Mn diffusion along the Σ17 (410)[001] symmetric tilt grain boundary in fcc Cu was studied in r²SCAN (remark: this method missed its lab check), where its migration energy of the Mn–vacancy pair on Cu sites along [001] equals 1.01 eV and its migration energy of the Mn–vacancy pair on Cu sites along [1-40] equals 1.58 eV.